Calculated properties

InGaZnO4 quenched into the amorphous state at 3 K ps⁻¹, O atom (bonded to 1 In, 1 Ga and 2 Zn; to 2 In, 1 Ga and 1 Zn without the defect; 2.57 Å from the defect) at interstitial H (charge -1; as H on metal; nearest metals Ga at 1.8 Å, In at 1.9 Å, Ga at 2.6 Å, In at 2.8 Å and Zn at 3.5 Å) by r2SCAN meta-GGA (remark: such values missed their lab check; a learned potential made the glass; usually not the lowest form at this charge; includes a lasting rearrangement of the glass; the sign means little, as η is near 1) -> ¹⁷O quadrupolar coupling constant C_Q -3.07 MHz, asymmetry parameter η of the electric field gradient tensor 0.99
O interstitial near the m-ZrO2(001)/a-SiO2 interface, 2.4 Å into the monoclinic ZrO2 from interface 1, bonded to 1 O at charge +2, bonded to 1 Si + 1 Zr at charge -2 by HSE06 hybrid DFT (remark: one site in one model; a metastable level; the defect moves or rebonds away from this site; this method missed its lab check) -> ε_vert(+1→0) − E_VBM(monoclinic ZrO2) 2.80 eV, Franck-Condon shift in the final state of the +1 → 0 charge transition 1.74 eV, ε_vert(0→+1) − E_VBM(monoclinic ZrO2) -0.02 eV, Franck-Condon shift in the final state of the 0 → +1 charge transition 1.08 eV, ΔQ (+1/0) 3.8 amu^½ Å
the gas-phase ligand exchange Al(C2H5)F2 + Zn(C2H5)2 → Al(C2H5)2F + Zn(C2H5)F by collision-limit rate theory on CCSD(T)//ωB97X-D3(BJ) (remark: not checked against measurements; no saddle was found, and the real rate may be far lower; one step's saddle wasn't found in DFT) -> upper bound on log10(k∞/cm³ molecule⁻¹ s⁻¹) at 100 °C -22.0, upper bound on log10(k∞/cm³ molecule⁻¹ s⁻¹) at 200 °C -19.3, upper bound on log10(k∞/cm³ molecule⁻¹ s⁻¹) at 300 °C -17.5, upper bound on log10(k∞/cm³ molecule⁻¹ s⁻¹) at 400 °C -16.3
*MoOCl4 + *SiI3 → *MoOCl3 + *SiClI3 on Si-terminated Mo5Si3(110) by r2SCAN+rVV10//rev-vdW-DF2 (remark: this method puts whole depositions too far uphill; a bond is so stretched that an adsorbate may be little more than its pieces) -> reaction energy at infinite separation of the adsorbed species -0.99 eV
(V_O + H) near the interface of amorphous SiO2 with overlying monoclinic HfO2(001), 0.2 Å into the monoclinic HfO2 from interface 1 by HSE06 hybrid DFT (remark: one site in one model; the passivant doesn't stay bonded at the defect; its depth differs with its charge; this method missed its lab check) -> isotropic hyperfine coupling constant A_iso of the 177Hf nucleus with the most spin density, charge state +2 -17.2 MHz
fluorinated m-HfO2(-111) slab with 18.3 F atoms per nm² of surface, surface Hf atom (bonded to 3 O and 4 F, and to Cl of the adsorbate; 2.0 Å below the adsorbate-free surface's top heavy atom) beside intact adsorbed ZrCl4, coverage 0.76 per nm² by r2SCAN ΔSCF on r2SCAN+rVV10 geometries (remark: its lab check passed, but had no case like this; the surface is metastable, as it has a lower form; partly dissociated, with a bond stretched by over 18%; less sure for a transition metal in a compound) -> initial-state contribution to the substrate-referenced hafnium 4f7/2 binding-energy shift 0.92 eV
crystalline MnCl2 (space group R-3m), etch reaction MnCl2(s) + 2 H(Me2amd)(g) → Mn(Me2amd)2(g) + 2 HCl(g) (Me2amd = N,N'-dimethylacetamidinate) by RPBE//r2SCAN+rVV10 (remark: only r2SCAN+rVV10 has a lab check's verdict) -> ΔE_rxn per atom removed (overall reaction) 2.17 eV
amorphous InZnO_x (In/Zn = 2/1), In atom (bonded to 6 O; 2.80 Å from the defect) at an O vacancy with one H 2.5 Å away (charge -1; as H on metal; the missing O was bonded to 4 In; the metals nearest to the vacant site are In at 1.6 Å, In at 1.9 Å, In at 2.4 Å, In at 2.6 Å and Zn at 3.6 Å) by r2SCAN meta-GGA (remark: such values missed their lab check, which had only other elements; a learned potential made the glass; it may ionize in a larger cell; metals trap two of the electrons, and in HSE06 such forms are almost never as stable as charge +1) -> ¹¹⁵In quadrupolar coupling constant C_Q -164 MHz, asymmetry parameter η of the electric field gradient tensor 0.70
amorphous In-Ga-Zn oxide (In:Ga:Zn = 1:2:1), O atom (bonded to 2 In, 1 Ga and 1 Zn; to 2 In and 2 Ga without the defect; 2.30 Å from the defect) at an O vacancy holding one H (charge +1; as H on metal; the missing O was bonded to 1 In and 2 Zn; nearest metals Zn at 1.9 Å, In at 1.9 Å, Zn at 1.9 Å, Ga at 3.5 Å and Ga at 3.7 Å) by HSE06 on r2SCAN geometries (remark: such values missed their lab check; a learned potential made the glass; includes a lasting rearrangement of the glass) -> ¹⁷O quadrupolar coupling constant C_Q 4.42 MHz
gallium nitride, N_i–Fe_Ga, charge +2, spin 2, about C1 symmetry by HSE06 hybrid DFT (remark: may be spin-contaminated) -> N↑ − N↓ summed over all Fe atoms 3.81 electrons, N↑ − N↓ summed over all Ga atoms 0.06 electrons, N↑ − N↓ summed over all N atoms 0.14 electrons
α-alumina (space group R-3c), Ga_Al–C_O, charge +1, spin 1/2, about C1 symmetry, nucleus: Al with 6 O at 1.81 to 2.00 Å, 2.93 Å from the atom with the most spin by PBEsol on HSE06 geometries (remark: this charge is never the stable one; the isotropic part lacks core polarization) -> ²⁷Al Fermi contact coupling A_iso 16.4 MHz, ²⁷Al dipolar hyperfine coupling b (A∥ = a_iso + 2b) 1.78 MHz
splitting of the Si–O linkage of Si(OH)3-OSi(NH2)3 (a molecular model of silicon oxynitride) by the F⁻ anion in aqueous media, 3 further explicit waters, etchant at 1 mol/L, associative path by PBE0-D3(BJ)/SMD//B3LYP-D4 (remark: this method missed its lab check; the change with temperature is unreliable) -> log10 k (Eyring, per bond, k in s⁻¹, 80 °C, 1 M etchant) 2.4
α-quartz silica (space group P3221), Li_i–Zr_Si, charge 0, spin 1/2, about C2 symmetry, nucleus: Si with 4 O at 1.59 to 1.62 Å, 3.2 Å from the atom with the most spin, mean of 2 alike by r2SCAN on HSE06 geometries (remark: the isotropic part lacks core polarization) -> ²⁹Si a_iso -1.71 MHz, A_dip(²⁹Si) (A∥ = A_iso + 2A_dip) -0.34 MHz
P in place of Si at the coincident-lattice interface between the Si-terminated (111) face of NiSi2 and the O-terminated (0001) face of α-quartz SiO2, one solute atom per 0.88 nm², matched at 7:4 surface cells, rotated by 19.1°, SiO2 strained by 2.4% and 2.4% by RPBE (remark: not checked against measurements; an idealized interface, with no sites tried inside the SiO2; the partner has distorted) -> ΔE_seg for the lowest-energy segregation site, bulk NiSi2 substitutional reference (negative = attractive) -0.85 eV
dissociation of adsorbed HCHO into adsorbed CH2 and O on the Co/Si-terminated CoSi2(110) surface by rev-vdW-DF2 -> stretched C-O bond length in the TS geometry (bond breaking) 1.84 angstrom, magnitude of the imaginary vibrational wavenumber at the saddle point, slab kept rigid 386 1/cm, net atomic Bader charges summed over the adsorbate in the transition state -1.46 e, zero-point energy correction to the forward activation energy -0.07 eV
alpha-quartz GeO2 (space group P3121), P on Ge's site next to Y on Ge's site, charge 0, atom: Y with 4 O at 2.08 to 2.20 Å, part of the defect by HSE06 ΔSCF on r2SCAN geometries (remark: such values missed their lab check, which had only other elements) -> Y 3d XPS chemical shift vs. Y on the Ge site (q = -1) 0.96 eV
organosilicate glass (SiCOH) with one methyl group to each Si (modelled as Si22C22O33H66), reaction Si-CH3 + CH3OH → Si-OCH3 + CH4 of one molecule with one Si-CH3 bond, at one 1.85 Å bond picked for a low product, with the attacked Si bonded to 3 O and 1 C, and the leaving C to 3 H and 1 Si at angles of 111°, 111° and 112° to the bond by PBE0-D3(BJ) on r2SCAN+rVV10 geometries (remark: not checked against measurements; the glass is a bond-switching model) -> energy of the pre-reaction complex relative to the gas-phase molecule and the bare glass 0.01 eV
amorphous In-Ga-Zn oxide (In:Ga:Zn = 2:3:1), O atom (bonded to 2 In and 1 Ga; 3.92 Å from the defect) at interstitial H (charge -1; as a hydroxyl; nearest metals Ga at 2.4 Å, Zn at 2.6 Å, In at 2.8 Å, Ga at 3.0 Å and Ga at 3.1 Å) by r2SCAN meta-GGA (remark: not checked against measurements; a learned potential made the glass; metals trap two of the electrons, and in HSE06 such forms are almost never as stable as charge +1; includes a lasting rearrangement of the glass; without the cell's charged background, about 0.2 eV higher per unit of positive charge; with the core hole its sign may differ) -> ΔEB(O 1s, initial state) with respect to the pristine-film O average -0.55 eV, initial-state oxygen 1s core-electron binding energy minus that of the same atom without the defect -0.25 eV
clean Si(001)-2×1, reaction GeH3SiH3(g) → GeH2SiH3* + H* (dissociative adsorption) at facing atoms of two dimer rows (bare Si and bare Si), 2.36 nm² cell by RPBE//r2SCAN+rVV10 (remark: not checked against measurements; a state with two lone dangling bonds may have a lower, spin-polarized form) -> ΔE_rxn (separated reactants → product) -1.38 eV
the reaction Si3H8* → SiH3SiH2* + SiH3* on Si-terminated NbSi2(10-12) precovered with 7.8 CH3O per nm², 1.53 nm² cell by optB88-vdW//rev-vdW-DF2 (remark: the same calculation in rev-vdW-DF2 missed its lab check on clean surfaces' barriers; the surface itself rearranges; only an estimate, as no saddle converged; it binds differently on the clean surface; the clean surface's value is doubtful) -> TS energy shift, covered minus clean surface, gas-referenced 3.18 eV
HfO2/Si(001) stack, O atom (bonded to 3 Hf at 2.00 to 2.17 Å; 2.4 Å from the defect's centre; 7.1 Å into the amorphous HfO2 from the other interface) at an O vacancy (charge 0; 6.6 Å into the amorphous HfO2 from the interface) in a stack by PBEsol ΔSCF on HSE06 geometries (remark: atoms' shifts narrowly missed their lab check; one small model of the interface) -> O 1s core-level shift relative to the same atom in the defect-free structure 0.44 eV, O 1s binding-energy shift excluding final-state screening, vs. the same atom with no defect 0.44 eV, O 1s ΔBE, final-state part (with defect minus without, same atom) 0.00 eV
the reaction N2O* → NO* + N* on Ru(0001) precovered with 5.9 Cl per nm², 1.02 nm² cell by rev-vdW-DF2 -> r‡(N–N), breaking bond 1.83 angstrom, magnitude of the imaginary vibrational wavenumber at the saddle point, slab kept rigid 34 1/cm, net atomic Bader charges summed over the adsorbate in the transition state -0.72 e, zero-point energy correction to the forward activation energy -0.06 eV
ruthenium monosilicide (space group Pm-3m), in shear on (001) along [100], other stresses relaxed by r2SCAN meta-GGA -> min. phonon freq. (10.5% shear strain, small-supercell q-points, excl. Γ acoustic modes, imaginary if < 0) 1.17 THz
H interstitial in amorphous In-Si-O (In:Si = 5:1), 155-atom sample no. 2, Fermi level at the conduction band minimum, against ½H2 by HSE06 hybrid DFT (remark: a learned potential made the glass; the activation energy is too high, to judge by measurements on In-Ga-Zn oxides) -> E_f + Em (lowest formation energy, long-range migration barrier), q = +1 -0.18 eV
dinickel silicide (space group Pnma), diffusion of interstitial sulfur, at the highest saddle for diffusion along [010], S next to 6 Ni and 3 Si, host Si displaced off the lattice sites by r2SCAN meta-GGA -> closest S-Ni contact 2.01 angstrom, closest S-Si contact 2.06 angstrom, S–vacancy distance (vacancy on the nearest ideal Si site) 1.25 angstrom, S hop length 1.85 angstrom
HZO (space group Pc), Ta_Hf–Ga_Hf, polar orthorhombic phase, Hf and Zr in alternate (001) planes, charge -1, spin 1/2, about C1 symmetry, nucleus: Zr with 7 O at 2.03 to 2.29 Å, 3.44 Å from the atom with the most spin by HSE06 hybrid DFT (remark: hardly checked against measurements for such a metal; the isotropic part lacks core polarization) -> ⁹¹Zr dipolar hyperfine term T (A∥ = a_iso + 2T) -0.48 MHz
the gas-phase abstraction Ir(acac)3 + H → Ir(CH3C(O)CHC(CH2)O)(acac)2 + H2, acac: acetylacetonate by ωB97M-V//ωB97X-D3(BJ) (remark: this method missed its lab check on transition metals' reaction enthalpies) -> 298 K reaction enthalpy -35.5 kJ mol⁻¹, free enthalpy of reaction ΔrG at 100 °C and 1 bar -45.8 kJ mol⁻¹, free enthalpy of reaction ΔrG at 200 °C and 1 bar -49.2 kJ mol⁻¹, free enthalpy of reaction ΔrG at 300 °C and 1 bar -52.8 kJ mol⁻¹, free enthalpy of reaction ΔrG at 400 °C and 1 bar -56.5 kJ mol⁻¹
zinc-blende ZnS (space group F-43m), point defect Au_Zn, in its lowest form at each charge by r2SCAN meta-GGA (remark: the spin is unsure; not checked against measurements) -> trap level Et − Ev (+/0) 0.03 eV, d(ET − EV)/dp, +1/0 level -9 meV/GPa, pressure coefficient of the depth of the (+1/0) charge transition level below the conduction band edge 68 meV/GPa
amorphous InGaO_x (In/Ga = 1/1), In atom (bonded to 6 O; 3.52 Å from the defect) at an O vacancy with one H 2.5 Å away (charge -1; as H on metal; the missing O was bonded to 3 In; the metals nearest to the vacant site are In at 1.6 Å, In at 1.9 Å, In at 2.2 Å, Ga at 3.2 Å and In at 3.5 Å) by LAK on r2SCAN geometries (remark: such values missed their lab check, which had only other elements; a learned potential made the glass; metals trap two of the electrons, and in HSE06 such forms are almost never as stable as charge +1) -> ¹¹⁵In quadrupolar coupling constant C_Q -372 MHz
gas-phase protolysis Ti(N(CH3)2)2Cl2 + HCl → Ti(N(CH3)2)Cl3 + HN(CH3)2 by CCSD(T)//ωB97X-D3(BJ) (remark: the same calculation in ωB97M-V missed its lab check on transition metals' reaction enthalpies) -> 298 K reaction enthalpy -40.3 kJ mol⁻¹
amorphous In-Ga oxide (In:Ga = 1:2), O atom (bonded to 3 Ga at 1.85 to 2.10 Å), defect-free, quenched sample 7 by HSE06 on r2SCAN geometries (remark: such values missed their lab check; a learned potential made the glass) -> ¹⁷O quadrupolar coupling constant C_Q 5.00 MHz
reaction [TeO(OH)2(H2O)2] + C4H6O6 ⇌ [Te(C4H4O6)(OH)2(H2O)2] + H2O in aqueous solution, ligand, in any protonation state: L-tartrate by r2SCAN-D4/SMD//B3LYP-D4 with 12 explicit outer waters (remark: not checked against measurements, and ωB97M-V/SMD's mean absolute error on binding constants is 2.5 log units) -> logarithm of the equilibrium constant (log_10 K) at 25 °C 3.1